Simulation summary

r²SCAN molecular dynamics run on clean Nb(100) surface, recoil ejection of Nb from the surface, outermost Nb atom (9 Nb–Nb bonds to the surface) given a recoil energy of 7.7 eV along the outward normal, 0.87 nm² cell, 0 K, single trajectory finished: force on Nb at 14.4 fs (positive back toward the surface) = 2.17 eV/Å, force on Nb at 26.64 fs (positive back toward the surface) = 2.67 eV/Å, force on Nb at 43.04 fs (positive back toward the surface) = 2.60 eV/Å, force on Nb at 62.16 fs (positive back toward the surface) = 2.20 eV/Å, force on Nb at 80.99 fs (positive back toward the surface) = 1.79 eV/Å, force on Nb at 108.39 fs (positive back toward the surface) = 1.24 eV/Å